Calculated properties

Nb2WCN2 (Ima2) was studied in DFT-LDA (remark: doubtful: it includes the strain energy of another functional's geometry), where its formation energy equals -1.0 eV per atom.

NaSn5 (P-421m) was studied in PBEsol+D3(BJ) (remark: doubtful: it includes the strain energy of another functional's geometry), where its formation energy equals -0.1 eV per atom.

BaAl2TiO6 (I-42m) was studied in DFT (PBEsol), where its formation energy equals -2.8 eV per atom.

Within DFT-LDA, Cd3HgZn2Se6 (Cm) (remark: doubtful: it includes the strain energy of another functional's geometry) is found to have a formation energy of -0.5 eV per atom.

PbZnSe2 (I4/mcm) was studied in r2SCAN meta-GGA, where its formation energy equals -0.6 eV per atom.

ordered MgTe0.25Se0.75 (R3m) was studied in DFT (PBE), where its formation energy equals -1.1 eV per atom.

Within DFT (PBE), Mn7Pd4Cu17 (P4mm) is found to have a formation energy of 0.0 eV per atom.

CSi5 (P3m1) was studied in DFT-LDA, where its formation energy equals 0.3 eV per atom.

Ag2MnFeO3 (P212121) was studied in PBE+U, where its formation energy equals -1.0 eV per atom.

Cu2PdH2 (I4/mmm) was studied in SevenNet-0 (machine-learned potential), where its formation energy equals 0.0 eV per atom.

Within DFT (PBEsol), TiWCSi (R3m) is found to have a formation energy of -0.4 eV per atom.

Within r2SCAN meta-GGA, a free-standing 2D crystal of WTiTe4 (remark: doubtful: it includes the strain energy of another functional's geometry) is found to have a formation energy of -0.3 eV per atom.

LiBaGaF6 (P-31c) was studied in PBE+D3(BJ) (remark: doubtful: it includes the strain energy of another functional's geometry), where its formation energy equals -3.2 eV per atom.

Within DFT (PBE), K4Ni6AuSi2 (R-3m) is found to have a formation energy of 0.1 eV per atom.

CoCuAl2 (R3m) was studied in PET-OMat-S (machine-learned potential), where its formation energy equals 0.0 eV per atom.

Hg4ZnTe5 (Imm2) was studied in DFT-LDA, where its formation energy equals -0.2 eV per atom.